First-principles data

According to MACE-MPA-0 (machine-learned potential), Y3AlTe6 [R-3] has an elastic stiffness coefficient c44 of 17.57 GPa, a Poisson's ratio (Hill) of 0.273, a longitudinal sound velocity v_l (polycrystalline) of 3.295 km s⁻¹, a S-wave velocity of the polycrystalline material of 1.842 km s⁻¹ and a Debye temperature from elastic wave velocities of 189.8 K.
At the vdW-DF3-opt1 level, Zn2HgP6F6 [C2/m] shows an enthalpy of formation of -1.2 eV per atom.
According to HSE12s, γ-MnS [P63mc] (remark: not the ground state) has a magnetization M of 2.5 μB per atom.
At the HSE level, Ca3OTe2 [P-3m1] (remark: doubtful: the cell is unstable against strain in DFT) shows an elastic stiffness coefficient c11 of 46.91 GPa, an elastic stiffness coefficient c12 of 68.92 GPa, an elastic stiffness coefficient c13 of 31.52 GPa, an elastic stiffness coefficient c33 of 90.67 GPa and an elastic stiffness coefficient c44 of 35.19 GPa.
According to r²SCAN, TaW5 [C2/m] has a bulk modulus of 300 GPa.
According to MS0, Pb2Cd6Se7S [Cm] (constrained to the Pb2Sn6Se7S lattice) has a theoretical minimum direct energy gap of 0.959 eV.
At the r²SCAN level, Mg3Al [I4/mmm] shows an enthalpy of formation of 0.0 eV per atom.
At the SCAN level, InAlO3 [R3c] (-1.5% (0001) biaxial strain, out-of-plane dimension fixed) shows a directionally averaged hole effective mass (harmonic mean) of 2.256 m0, an E_strained − E_unstrained of 9.669 meV per atom and a half-trace of the in-plane stress tensor (compression negative) of -9.417 GPa.
At the HSE level, Ni4Co2AuIn3 [Pm] (biaxially strained by +1.5% in the (001) plane) shows a magnetization M of 0.6 μB per atom.
According to evGW0@r2SCAN, Au2HgSiS3Se [Cm] has a theoretical band gap E_g of 1.1 eV.
According to mBEEF, Ti5Ru3 [Im-3m] has an enthalpy of formation of -0.6 eV per atom.
According to r²SCAN, Co2WGe2 [I4/mmm] has a V/N of 13 Å³ per atom.
At the HSE level, BaCaPCl [R3m] shows a theoretical minimum direct energy gap of 2.243 eV.
According to vdW-DF-C09, Na2AuCoO4 [Pm] (at 8 GPa) has a theoretical band gap E_g of 0.4 eV.
According to r2SCAN-L, MgRuPtIn [P4/mmm] has a density of states N(E) averaged over approximately E_F ± 0.4 eV of 0.724 states/eV per atom.
At the optB88-vdW level, La2RhIn8 [P4/mmm] (sheared by +2.25% between the [001] and [110] axes) shows a density of states N(E) averaged over approximately E_F ± 0.4 eV of 0.436 states/eV per atom.